LDA gives ordered K<sub>2</sub>Sn<sub>0.25</sub>Si<sub>0.75</sub>O<sub>3</sub> [Pm] (remark: doubtful: the cell and its end members may not have kept one structure) an enthalpy of mixing ΔH<sub>mix</sub> from the Pnma end members K<sub>2</sub>SnO<sub>3</sub> and K<sub>2</sub>SiO<sub>3</sub> of 41.54 meV/atom.